Simulation summary

Within PBEsol, interstitial C at the (101) twin boundary in C54 TiSi2 (solute coverage of one atom per 0.80 nm², a < b < c setting) (remark: not checked against measurements) is found to have a minimum segregation energy over all sites, referenced to an interstitial site in bulk TiSi2 (negative = attractive) of -0.94 eV.